Q: What does optB86b-vdW give for Ba2Ga3Si in No. 191 ((11-20) biaxial strain, ε = -1%)?
A: The density of states within about 0.4 eV of the Fermi level is 0.505 states/eV per atom.

Q: What does WC give for MgHf2In3 in No. 123?
A: The density of states within about 0.4 eV of the Fermi level is 0.548 states/eV per atom.